First-principles data

Sb5Se4 (I4/m) was studied in LDA, where its density of states N(E) averaged over approximately E_F ± 0.2 eV equals 0.352 states/eV per atom.
HfRh (P4/mmm) (using the TaRh cell parameters) was studied in TM, where its density of states N(E) averaged over approximately E_F ± 0.2 eV equals 0.842 states/eV per atom and its average Fermi velocity equals 6.001 10⁵ m/s.
InTe (indium monotelluride) (Pm-3m) (under 3 GPa) was studied in HSE, where its density of states N(E) averaged over approximately E_F ± 0.2 eV equals 0.416 states/eV per atom and its average Fermi velocity equals 9.927 10⁵ m/s.
Within GGA-PBEsol, Ta4IrRhCo2 (Amm2) is found to have a density of states N(E) averaged over approximately E_F ± 0.2 eV of 0.935 states/eV per atom.
TaRuCuPt (Pmmm) was studied in WC+SOC, where its density of states N(E) averaged over approximately E_F ± 0.2 eV equals 0.199 states/eV per atom and its average Fermi velocity equals 4.771 10⁵ m/s.
AuCu (Pm-3m) (-1.2% equibiaxial strain in (001)) was studied in SG4, where its density of states N(E) averaged over approximately E_F ± 0.2 eV equals 0.304 states/eV per atom, its average Fermi velocity equals 10.75 10⁵ m/s and its mean in-plane stress σ_∥ (positive = tensile) equals 0.963 GPa.
Within BEEF-vdW, TaSi3C4 (Amm2) (under 6 GPa) is found to have a density of states N(E) averaged over approximately E_F ± 0.2 eV of 0.257 states/eV per atom.
Within HSE, MgPtAu6 (I4/mmm) is found to have a density of states N(E) averaged over approximately E_F ± 0.2 eV of 0.273 states/eV per atom.
Ni3AgCuIn3 (Pmm2) (using the Ni3AgCuAl3 cell parameters) was studied in r²SCAN, where its density of states N(E) averaged over approximately E_F ± 0.2 eV equals 0.402 states/eV per atom.
Cr2FeGaN (P4/mmm) (+1.2% equibiaxial strain in (001)) was studied in PBEsol+SOC, where its density of states N(E) averaged over approximately E_F ± 0.2 eV equals 0.851 states/eV per atom, its highest spin moment of any atom equals 1.315 Bohr magnetons and its maximum absolute m_orb over all atomic sites equals 0.061 Bohr magnetons.
3R-Ta2CS2 (R-3m) (+3% biaxial strain in the (0001) plane) was studied in HSE06+D3(BJ), where its density of states N(E) averaged over approximately E_F ± 0.2 eV equals 0.242 states/eV per atom, its E(ε) − E(0) equals 31.04 meV atom⁻¹ and its mean in-plane stress σ_∥ (positive = tensile) equals 10.71 GPa.
Within GGA-PBEsol, Zn2GeVAs4 (I-42m) (using the Zn2GeSiAs4 cell parameters) is found to have a density of states N(E) averaged over approximately E_F ± 0.2 eV of 0.280 states/eV per atom, a DOS spin polarization near E_F of 80.89 % and a highest spin moment of any atom of 1.014 Bohr magnetons.